{"compound": "clean Si(111)-(2×2) adatom reconstruction", "system": "reaction PH2C(CH3)3(g) → PHC(CH3)3* + H* (dissociative adsorption; PHC(CH3)3 goes to the Si rest atom and H to the Si adatom) at an adatom and the nearest rest atom (bare Si and bare Si), A = 1.54 nm² per surface cell", "method": "r2SCAN+rVV10", "remark": "this method missed its lab check on barriers; the path was followed in a higher electronic state; the surface has already gained unpaired spins", "activation barrier (from the adsorbed state) [eV]": 0.30}
{"compound": "a-HfO2 (6.7 F/nm²)", "system": "C atom (bonded to 2 H, C and Zn) of intact adsorbed ZnEt2, adsorbed at an areal density of 0.84/nm²", "method": "PBEsol ΔSCF on r2SCAN+rVV10 geometries", "remark": "its lab check passed, but had no case like this; one small patch, and a learned potential made the glass; the surface is metastable, as it has a lower form; a bond of the surface opens", "core-level C 1s binding energy (from the vacuum level of the adsorbate-free surface, calibrated to one measured line) [eV]": 289.31}
{"compound": "breaking of the Ga-As bond in a cluster model of GaAs, Ga(OH)2(H2O)-AsH2, on reaction with H3PO4 in the aqueous phase", "system": "microsolvated by 6 extra waters, 1 mol/L etchant, metal binds the entering ligand first", "method": "ωB97M-V/SMD//B3LYP-D4", "remark": "this method missed its lab check; the vibrations don't confirm a saddle; includes the metal's uptake of water; the metal may hold too few waters", "electronic energy of the third transition state relative to the separated reactants (Ga-As breaks) [kJ/mol]": -78.9}
{"compound": "MIM structure with a monoclinic ZrO2(010) dielectric and TiN(001) electrodes", "system": "Al on N's site (2.4 Å into the monoclinic ZrO2(010) from the electrode's outer plane; nearest its centre are Al at 0.0 Å, O at 1.8 Å and O at 1.9 Å) in a stack", "method": "PBEsol on r2SCAN geometries", "remark": "atoms' shifts narrowly missed their lab check; one small model of the interface; the stack has a lower, rebuilt form; includes a wider rearrangement of the stack; atoms move off their sites; the stack's own moments are left out", "initial-state Zr 3d binding-energy shift caused by the defect (one atom 3.4 Å from the defect's centre) [eV]": -0.36, "initial-state O 1s binding-energy shift caused by the defect (one atom 3.5 Å from the defect's centre) [eV]": -0.04, "initial-state O 1s binding-energy shift caused by the defect (one atom 3.6 Å from the defect's centre) [eV]": -0.05}
{"compound": "V_O with added F near the a-La2O3/a-SiO2 interface", "system": "at a depth of 2.4 Å in amorphous La2O3 from interface 1", "method": "HSE06", "remark": "one site in one model; a lower structure may be missing; not checked against measurements", "binding energy (positive if bound) relative to a free F atom (Fermi level at the VBM of amorphous La2O3) [eV]": 3.69, "binding energy (positive if bound) relative to a free F atom (Fermi level at mid-gap of amorphous La2O3) [eV]": 6.06}
{"compound": "tetragonal Ta2Si", "space_group": "I4/mcm, No. 140", "system": "free-standing [001] nanowire (d = 0.85 nm), 18 atoms per unit cell, composition Ta12Si6", "method": "PBEsol on rescaled r2SCAN geometries", "remark": "functionals differ widely on its moments", "largest atomic magnetic moment [μB]": 0.00}
{"compound": "(Zn, Si) co-doped layered hexagonal GaN with 16.7% Zn and 16.7% Si on the cation sites, layers held flat", "system": "pinned to the wurtzite polymorph's (0001) surface mesh, biaxial in-plane strain of 0%, cation disorder from a single Ga32Zn8Si8N48 SQS", "method": "HSE06 on r2SCAN+rVV10 geometries", "remark": "not checked against measurements", "highest filled level relative to the wurtzite film's (aligned at the anions) [eV]": -0.09, "lowest empty level relative to the wurtzite film's (aligned at the anions) [eV]": -0.06}
{"compound": "amorphous indium gallium zinc oxide with an atomic ratio of In:Ga:Zn = 1:1:4", "system": "O atom (neighbours Zn at 1.95 Å (which has 4 O), In at 2.12 Å (4 O), In at 2.15 Å (4 O), Zn at 2.26 Å (4 O); 2.56 Å from the defect) at an O vacancy (charge 0; the missing O was bonded to 1 In, 1 Ga and 2 Zn; nearest metals Ga at 1.6 Å, Zn at 1.7 Å, In at 2.1 Å, Zn at 2.6 Å and Ga at 3.3 Å)", "method": "HSE06 on r2SCAN geometries", "remark": "such values missed their lab check; a learned potential made the glass", "quadrupole coupling C_Q of ¹⁷O [MHz]": -2.99, "field-gradient asymmetry η": 0.86}
{"compound": "SiHCl3 adsorbed on bare MgO(100)", "system": "coverage 0.71 per nm², intact", "method": "HSE06-D3//r2SCAN+rVV10", "remark": "not checked against measurements; a bond of the surface opens", "adsorption energy (negative if bound) [eV]": -1.87}
{"compound": "HfC", "space_group": "Fm-3m", "system": "interstitial F, most stable site, F takes a site of C and pushes that atom out, F next to 6 Hf and 1 C, host C displaced off the lattice sites, F taken from F2 gas", "method": "RPBE on rescaled r2SCAN geometries", "remark": "not checked against measurements", "solution energy (without zero-point energy) [eV]": 0.61, "solution energy (with zero-point energy from r2SCAN) [eV]": 0.63}
{"compound": "gaseous Zr(MeCp)(OMe)", "system": "name: methoxo(methylcyclopentadienyl)zirconium", "method": "G0W0@ωB97X-D3(BJ)//ωB97X-D3(BJ)", "remark": "not checked against measurements", "binding energy of occupied level 19 (counted from the highest, with levels of like energy grouped) [eV]": 23.8, "binding energy of occupied level 20 (counted from the highest, with levels of like energy grouped) [eV]": 26.7, "binding energy of occupied level 21 (counted from the highest, with levels of like energy grouped) [eV]": 29.4, "binding energy of occupied level 22 (counted from the highest, with levels of like energy grouped) [eV]": 35.0, "binding energy of occupied level 23 (counted from the highest, with levels of like energy grouped) [eV]": 36.0}
{"compound": "SrTiO3(001) (tetragonal, TiO2-terminated), starting from the bare surface, with 0.8 O per square nanometre exchanged for 2 Br apiece", "system": "surface area of 1.21 nm² per cell", "method": "r2SCAN+rVV10", "highest occupied level of the slab's upper half (relative to vacuum) [eV]": -6.69, "lowest unoccupied level of the slab's upper half (relative to vacuum) [eV]": -4.69}
{"compound": "amorphous Hf2Si2O5N2", "system": "reaction Hf-N + H2 → Hf-H + H-N of one molecule with one Hf-N bond, at one 2.05 Å bond picked for a low transition state, with the attacked Hf bonded to 4 O and 1 N, and the leaving N to 1 Si and 2 Hf at angles of 99° and 122° to the bond", "method": "r2SCAN+rVV10", "remark": "a learned potential made the glass; the attacked bond doesn't fully break", "zero-point correction to the transition-state energy (relative to the free gas and the empty glass) [eV]": 0.15}
{"compound": "amorphous In-Ga-Zn oxide (In:Ga:Zn = 3:1:1)", "system": "Zn atom (bonded to 4 O and 1 H; to 5 O without the defect; 1.79 Å from the defect) at an O vacancy holding one H (charge +1; as H on metal; the missing O was bonded to 2 In and 2 Zn; nearest metals Zn at 1.7 Å, Zn at 1.8 Å, In at 2.5 Å, In at 2.7 Å and Zn at 3.6 Å)", "method": "r2SCAN", "remark": "not checked against measurements; a learned potential made the glass; without the cell's charged background, about 0.2 eV higher per unit of positive charge; with the core hole its sign may differ", "initial-state Zn 1s binding-energy shift (relative to its element's mean in the defect-free film) [eV]": 0.72, "initial-state Zn 1s binding-energy shift (relative to the same atom without the defect) [eV]": 0.77}
{"compound": "tetragonal WSi2", "space_group": "I4/mmm, No. 139", "system": "V_Si–P complex, P with 5 W and 9 Si neighbors, incl. vacancy formation, μ_P from PH3 with H2 released, μ_Si from pure Si", "method": "PBEsol on rescaled r2SCAN geometries", "remark": "not checked against measurements; vacancy energies converge slowly with the cell's size in this crystal", "solution energy (without zero-point energy) [eV]": 0.31, "solution energy (with zero-point energy from r2SCAN) [eV]": 0.13}
{"compound": "hydroxylated wz-ZnO(0001) (5.6 μ-OH nm⁻²)", "system": "O atom (in C3H10NOSn; bonded to H and Sn, and to Zn of the surface) of the adsorbed product of the step O-SnMe(NMe2)2* + H2O → O-SnMe(NMe2)(OH)* + HNMe2 (earlier: SnMe(NMe2)3 binds at O-H and loses NMe2 as HNMe2), adsorbed at an areal density of 0.92/nm²", "method": "PBEsol ΔSCF on r2SCAN+rVV10 geometries", "remark": "its lab check passed, but had no case like this; the slab has an unscreened polarization field; the slab's own field lowers the top's lines by roughly 0.2 eV against the substrate's; the product may have lower forms", "core-level O 1s binding energy (from the vacuum level of the adsorbate-free surface, calibrated to one measured line) [eV]": 534.67, "core-level O 1s binding-energy shift (relative to the substrate's own line) [eV]": 1.14}
{"compound": "the gas-phase abstraction Cu(iPr-amd) + O → Cu(CH3CH(CH3)NC(CH3)NC(CH3)CH3) + OH", "system": "iPr-amd: N,N'-diisopropylacetamidinate", "method": "ωB97X-D3(BJ)", "activation entropy at 298 K and 1 bar (from separated reactants, triplet path) [J/(mol K)]": -135.8, "zero-point contribution to the activation enthalpy (from separated reactants, triplet path) [kJ/mol]": -8.5}
{"compound": "amorphous InGaZnO4", "system": "O atom (bonded to 3 In; 3.06 Å from the defect) at interstitial H (charge -1; as H on metal; nearest metals In at 1.8 Å, In at 2.2 Å, Zn at 2.4 Å, Ga at 3.1 Å and Ga at 3.3 Å)", "method": "HSE06 on r2SCAN geometries", "remark": "such values missed their lab check; a learned potential made the glass; usually not the lowest form at this charge; includes a lasting rearrangement of the glass", "quadrupole coupling C_Q of ¹⁷O [MHz]": 5.16}
{"compound": "Co diffusion along the Σ9 (114)[1-10] symmetric tilt grain boundary in fcc Cu", "method": "PBEsol", "remark": "the same calculation in r2SCAN missed its lab check", "activation energy including any defect formation (along [1-10]) [eV]": 1.60, "activation energy including any defect formation (along [22-1]) [eV]": 1.68, "activation energy in the easiest direction minus the bulk's [eV]": -0.77, "activation energy in the easiest direction minus the bulk's, plus the segregation energy [eV]": -0.75}
{"compound": "monoclinic ZrO2", "space_group": "P21/c, No. 14", "system": "pair made of titanium replacing zirconium and interstitial oxygen, charge -1, spin 1/2, about C1 symmetry, nucleus: Zr with 8 O at 2.07 to 2.35 Å, 2.13 Å from the atom with the most spin", "method": "PBEsol on HSE06 geometries", "remark": "this charge is never the stable one; the isotropic part is numerically unsure by about 3 MHz; the isotropic part lacks core polarization", "isotropic ⁹¹Zr hyperfine coupling a [MHz]": 12.8}
{"compound": "clean AlN (10-10) facet", "system": "neutral As atom on N's site, A = 1.23 nm² per surface cell", "method": "RPBE//r2SCAN+rVV10", "remark": "r2SCAN+rVV10 missed its lab check", "segregation energy from the sixth atomic layer to the top atomic layer (negative if favourable) [eV]": -4.07, "segregation energy from the sixth atomic layer to the second atomic layer (negative if favourable) [eV]": -1.44, "segregation energy from the sixth atomic layer to the fourth atomic layer (negative if favourable) [eV]": -0.12}
{"compound": "wurtzite AlN", "space_group": "P63mc", "system": "Mg on Al's site next to Zn on Al's site, charge -1, spin 1/2, about Cs symmetry, nucleus: N with 3 Al at 1.85 to 1.88 Å and 1 Zn at 1.99 Å, 3.2 Å from the atom with the most spin, mean of 2 alike", "method": "r2SCAN on HSE06 geometries", "quadrupole coupling eQVzz/h of ¹⁴N [MHz]": 1.04, "net spin on the atom (in its Voronoi cell) [electrons]": 0.074}
{"compound": "cubic PtAl2", "space_group": "Fm-3m, No. 225", "system": "chromium replacing platinum", "method": "PBEsol on r2SCAN geometries", "remark": "not checked against measurements", "solution energy (against bulk Cr and bulk Pt) [eV]": 4.33}
{"compound": "fluorinated (111) facet of bixbyite In2O3 carrying 3.4 F per square nanometre", "system": "ligand transfer F* + Hacac → acac* + HF, which hands acac to a top In atom (originally bonded to 3 O and 3 F), surface area of 1.78 nm² per cell", "method": "ωB97M-V//r2SCAN+rVV10", "remark": "not checked against measurements; the reagent may bind far more strongly at the surface's O", "adsorption energy before reaction (negative if bound) [eV]": -0.99}
{"compound": "reaction Ni(dmap)2* → Ni(CH3N(CH3)CHCH(CH3)O)(dmap)* + H* on Ni/Si-terminated NiSi(111) precovered with 3.9 I per nm²", "system": "1.54 nm² cell, dmap: 1-dimethylamino-2-propoxide", "method": "r2SCAN+rVV10//rev-vdW-DF2", "remark": "the same calculation in rev-vdW-DF2 missed its lab check on clean surfaces' barriers; the barrier may be far too high, as the path may not begin at the reactant's lowest pose; the layer rearranges into a higher form than its reference, and a lower one may exist; the clean surface was searched harder than the layer", "energy of the transition state less that on the clean surface, both relative to the gas [eV]": 1.10}
{"compound": "BP", "space_group": "F-43m", "system": "N on P's site at the coherent twin boundary on (111), a rotation twin, charge 0", "method": "r2SCAN (VASP)", "relaxation volume (far from the fault) [Å³]": -12.6}
{"compound": "bare TiO2(110) in the rutile structure", "system": "ordered monolayer of the amine C4H11N (R-NH2 → RNH2*, R = butyl), molecular coverage 3.49 nm⁻², 2 per periodic cell", "method": "BEEF-vdW on rev-vdW-DF2 geometries", "remark": "not checked against measurements; sensitive to the slab's thickness", "reaction energy per molecule (from the uncoated surface and the gas, negative if favourable) [eV]": -1.00}
{"compound": "TaBr5 adsorbed on Al-terminated Al3Ta(110) precovered with 7.2 CH3 per nm²", "system": "1.4 nm² cell", "method": "optB88-vdW//rev-vdW-DF2", "remark": "the same calculation in rev-vdW-DF2 missed its lab check on clean surfaces; an adsorbed state may be short-lived; the layer has a lower arrangement that the search missed; it binds differently on the clean surface", "change in adsorption energy from the clean surface (positive if weaker) [eV]": 1.71}
{"compound": "amorphous indium gallium zinc oxide with an atomic ratio of In:Ga:Zn = 2:3:1", "system": "O atom (bonded to 2 In and 2 Ga; 3.03 Å from the defect) at interstitial H (charge +1; as a hydroxyl; nearest metals Ga at 2.4 Å, Ga at 2.7 Å, Ga at 2.7 Å, Ga at 3.4 Å and In at 3.5 Å)", "method": "r2SCAN", "remark": "not checked against measurements; a learned potential made the glass; without the cell's charged background, about 0.2 eV higher per unit of positive charge; with the core hole its sign may differ", "initial-state O 1s binding-energy shift (relative to its element's mean in the defect-free film) [eV]": -0.05, "initial-state O 1s binding-energy shift (relative to the same atom without the defect) [eV]": 0.09}
{"compound": "amorphous Ga2O3", "system": "O atom (bonded to 3 Ga; to 4 Ga without the defect; 2.82 Å from the defect) at interstitial H (charge +1; as a hydroxyl; nearest metals Ga at 2.3 Å, Ga at 2.4 Å, Ga at 2.7 Å, Ga at 2.7 Å and Ga at 3.0 Å)", "method": "r2SCAN", "remark": "such values missed their lab check; a learned potential made the glass", "quadrupole coupling C_Q of ¹⁷O [MHz]": 4.88, "field-gradient asymmetry η": 0.50}
{"compound": "Ni interstitial in a-In2O3", "system": "charge q = -1, E_F − E_VBM = E_g/2, mean of the per-cell minimum-energy sites", "method": "r2SCAN+rVV10 on r2SCAN geometries", "remark": "not checked against measurements; a learned potential made the glass; charge or spin leaves the guest in some cells", "solution energy (against bulk Ni) [eV]": 0.77, "solution energy (against a free Ni atom) [eV]": -4.08}
{"compound": "W", "space_group": "Im-3m, No. 229", "system": "periodically ordered alloy containing 1 La_W per 16 W lattice sites, W15La (Pm-3m), neutral cell, [100] uniaxial tension with lateral and shear stresses relaxed", "method": "r2SCAN", "volume change (at 1% tensile strain) [%]": 0.5, "volume change (at 2.5% tensile strain) [%]": 1.2, "volume change (at 5% tensile strain) [%]": 2.4, "volume change (at 7.5% tensile strain) [%]": 3.4, "volume change (at 10% tensile strain) [%]": 4.4, "volume change (at 12.5% tensile strain) [%]": 5.1}